Computed values

Formula, Space group, System, Theory, Remark, Result
cubic MnRh2Ga, "Fm-3m, No. 225", "+1.5% strain along the [001] axis, no transverse cell relaxation", MACE-MPA-0 (machine-learned potential), -, lowest q = 0 optical phonon frequency ν_opt (minus sign if imaginary) 174.5 1/cm
rhombohedral Mg3HgS2Se2, "R3m, No. 160", with the lattice vectors of Cd3HgS2Se2, SevenNet-0 (machine-learned potential), -, lowest q = 0 optical phonon frequency ν_opt (minus sign if imaginary) 32.83 1/cm
monoclinic SnI2, "C2/m, No. 12", -, rVV10, -, lowest q = 0 optical phonon frequency ν_opt (minus sign if imaginary) 19.86 1/cm
rhombohedral Mg5STe4, "R3m, No. 160", -, PET-OMat-S (machine-learned potential), -, lowest q = 0 optical phonon frequency ν_opt (minus sign if imaginary) 25.36 1/cm
tetragonal Mg2AuGaSe4, "I-42m, No. 121", at p = 6 GPa, r²SCAN, -, lowest q = 0 optical phonon frequency ν_opt (minus sign if imaginary) -26.69 1/cm
cubic SrCaAgP, "F-43m, No. 216", -, MACE-MPA-0 (machine-learned potential), -, lowest q = 0 optical phonon frequency ν_opt (minus sign if imaginary) 89.31 1/cm
tetragonal AgCuBi, "I4mm, No. 107", -, PET-OMAD-S (machine-learned potential), -, lowest q = 0 optical phonon frequency ν_opt (minus sign if imaginary) 50.60 1/cm
Zr4RuAlC2, P-6m2, -, PET-OMat-S (machine-learned potential), -, lowest q = 0 optical phonon frequency ν_opt (minus sign if imaginary) 52.73 1/cm
Lu2B2O4SeS, Cm, -, r²SCAN, -, lowest q = 0 optical phonon frequency ν_opt (minus sign if imaginary) 75.70 1/cm; one-third of the trace of the high-frequency dielectric tensor 3.857; directionally averaged long-wavelength refractive index 1.964
trigonal InB3P3As, "P3m1, No. 156", -, HSE06, -, lowest q = 0 optical phonon frequency ν_opt (minus sign if imaginary) 35.63 1/cm
L12 HfIr3, -, at p = 2 GPa, LDA, -, lowest q = 0 optical phonon frequency ν_opt (minus sign if imaginary) 140.2 1/cm
Al3N2P, I-4m2, -, r²SCAN, -, lowest q = 0 optical phonon frequency ν_opt (minus sign if imaginary) 189.5 1/cm
tetragonal K2CaMgAs2, "P-4m2, No. 115", -, PBEsol, -, lowest q = 0 optical phonon frequency ν_opt (minus sign if imaginary) 75.82 1/cm
Ge3Si11, R3m, -, Tersoff (force field), -, lowest q = 0 optical phonon frequency ν_opt (minus sign if imaginary) 55.27 1/cm
inverse Heusler Fe2CoSi, "F-43m, No. 216", "(001) biaxial strain, ε = -0.75%", PET-OMat-S (machine-learned potential), -, lowest q = 0 optical phonon frequency ν_opt (minus sign if imaginary) 254.5 1/cm
tetragonal Cr3MnIn2, "P4mm, No. 99", -, MACE-MPA-0 (machine-learned potential), -, lowest q = 0 optical phonon frequency ν_opt (minus sign if imaginary) 81.63 1/cm
rhombohedral CuInO2, "R-3m, No. 166", with the lattice vectors of CuTlO2, BEEF-vdW, -, lowest q = 0 optical phonon frequency ν_opt (minus sign if imaginary) 110.0 1/cm
RuPd5, P-62m, +3% uniaxial strain along [11-20], PBEsol, -, lowest q = 0 optical phonon frequency ν_opt (minus sign if imaginary) 99.73 1/cm
trigonal CaNi2AgZn2, "P-3m1, No. 164", -, HSE03, -, lowest q = 0 optical phonon frequency ν_opt (minus sign if imaginary) 86.72 1/cm
tetragonal BaSr2Cd, "I4/mmm, No. 139", with the lattice vectors of BaSr2Zn, PET-OMat-S (machine-learned potential), -, lowest q = 0 optical phonon frequency ν_opt (minus sign if imaginary) 41.17 1/cm
rhombohedral InAl4N2P3, "R3m, No. 160", "(10-10) biaxial strain, ε = +1%", PBEsol, -, lowest q = 0 optical phonon frequency ν_opt (minus sign if imaginary) 57.22 1/cm
rhombohedral Ge5SSe2Te2, "R3m, No. 160", "(0001) in-plane biaxial strain of +2%, no out-of-plane cell relaxation", PBEsol, -, lowest q = 0 optical phonon frequency ν_opt (minus sign if imaginary) 25.70 1/cm
tetragonal HfMoNiSi2, "I-4m2, No. 119", -, HSE12, -, lowest q = 0 optical phonon frequency ν_opt (minus sign if imaginary) 97.52 1/cm
orthorhombic MgCdInBi, "Pmmm, No. 47", -, MACE-MPA-0 (machine-learned potential), doubtful: it relaxed to a cell whose proportions differ from the given one's by over 8%, lowest q = 0 optical phonon frequency ν_opt (minus sign if imaginary) 24.54 1/cm
tetragonal SrPdP, "I4_1md, No. 109", -, PBEsol, -, lowest q = 0 optical phonon frequency ν_opt (minus sign if imaginary) 102.9 1/cm
hexagonal WSi2, P6222, +2% biaxial strain in the (10-10) plane, PET-MAD-S 1.6+D3(BJ) (machine-learned potential), -, lowest q = 0 optical phonon frequency ν_opt (minus sign if imaginary) 146.3 1/cm
tetragonal Zr4AuGe, "I422, No. 97", -, PBEsol, -, "lowest q = 0 optical phonon frequency ν_opt (minus sign if imaginary) 78.58 1/cm; ρ_ab (phonon-limited, 300 K) 109.8 uOhm cm; c-axis ρ_e-ph at 300 K 78.25 uOhm cm; electron-phonon interaction constant lambda 0.765; average distance an electron travels between collisions at 300 K 1.662 nm"
trigonal In2GaTeSe2, "P3m1, No. 156", "+1.6% strain along the [11-20] axis, no transverse cell relaxation", PET-OMAD-S+D3(BJ) (machine-learned potential), -, lowest q = 0 optical phonon frequency ν_opt (minus sign if imaginary) 17.96 1/cm
tetragonal SrPb2SnO, "P4/mmm, No. 123", -, vdW-DF-cx, -, lowest q = 0 optical phonon frequency ν_opt (minus sign if imaginary) -54.82 1/cm
tetragonal MgPdZn2, "P4/mmm, No. 123", -, HISS, -, lowest q = 0 optical phonon frequency ν_opt (minus sign if imaginary) 113.1 1/cm
trigonal NaIrSe2, "P-3m1, No. 164", -, PET-OMat-S (machine-learned potential), -, lowest q = 0 optical phonon frequency ν_opt (minus sign if imaginary) 108.0 1/cm; mean κ_lat (T = 300 K) 8.059 W/(m K); κ_L perpendicular to c at 300 K 11.44 W/(m K); c-axis lattice thermal conductivity at 300 K 1.295 W/(m K); orientation-averaged phonon thermal conductivity at 300 K for isotopically pure material 8.177 W/(m K)
hexagonal Zr4GeC2P, "P-6m2, No. 187", -, PET-OMAD-S (machine-learned potential), -, lowest q = 0 optical phonon frequency ν_opt (minus sign if imaginary) 94.69 1/cm